formula & case & theory & remark & log10 of the net turnover frequency in s⁻¹ at 150 °C, neglecting competing reactions & log10 of the net turnover frequency in s⁻¹ at 250 °C, neglecting competing reactions & log10 of the net turnover frequency in s⁻¹ at 350 °C, neglecting competing reactions \\
\hline
amorphous SiO₂ film surface with an areal OH density of 4.1/nm² & reaction O-H* + Ru(tmm)(CO)3 → O-Ru(CO)3(tmm·H)* (Ru(tmm)(CO)3 = tricarbonyl(trimethylenemethane)ruthenium) at a full inhibitor layer of benzotriazole (bound by benzotriazole + OH* → C6H4N3* + H2O; 2.1 per nm²), less one molecule per cell,, 1.45 nm² cell, gas at 10 Pa & transition-state theory on r2SCAN+rVV10 & not checked against measurements; a lower path may exist; one patch of a glass that a learned potential made; the product can fall back, so it assumes a further step that takes 1 s; the reference layer relaxed to a lower form; the slab has a lower form; with estimated vibrations & -10.6 & -8.8 & -9.1 \\